First-principles data

- Zn<sub>2</sub>PBr (R3m, rhombohedral), ultrathin sheet, 4 layers thick: HSEsol theoretical band gap 0.42 eV
- RbAsF<sub>6</sub>(11-20) (R-3, rhombohedral), 7.8 Å thick film: HSE03 theoretical band gap 7.25 eV
- CsSrBr<sub>3</sub> (Pnma, orthorhombic): HSE06@PBE theoretical band gap 5.83 eV
- Ge3SSeTe (P3m1, no. 156): PBE theoretical band gap 0.00 eV
- ordered MgSe<sub>0.4</sub>Te<sub>0.6</sub>(100) (C2/m, monoclinic), 4.6 Å thick film: PBEsol+D3 theoretical band gap 1.43 eV
- zincblende CdSe(110), 13.2 Å thick film: PBE+D3(BJ) theoretical band gap 1.11 eV; vs experiment: bulk CdSe (sphalerite, F-43m): band gap 1.7 eV (300 K, direct)
- claudetite I (As<sub>2</sub>O<sub>3</sub>): B3LYP theoretical band gap 5.37 eV; vs experiment: band gap 4.0 eV (monoclinic)
- 3C-SiC(110), H-passivated thin film, t = 10.8 Å: PBE theoretical band gap 1.83 eV; vs experiment: bulk SiC (β (cubic, 3C), F-43m): band gap 2.3 eV
- ordered CdSe<sub>0.5</sub>Te<sub>0.5</sub>(11-20) (P3m1, trigonal), 8.9 Å thick film: PBE theoretical band gap 1.56 eV
- TiIrSi<sub>2</sub>, (010)-oriented slab, roughly 9 angstroms thick, using the ordered phase's crystallographic axes, outermost silicon atoms replaced by aluminum: PBE theoretical band gap 0.00 eV
- SnSi<sub>2</sub>Ge<sub>3</sub>(11-20) (P3m1, trigonal), H-passivated thin film, t = 4.1 Å: PBE theoretical band gap 1.88 eV
- InGaAl4N6 (Pm, no. 6): LDA theoretical band gap 2.08 eV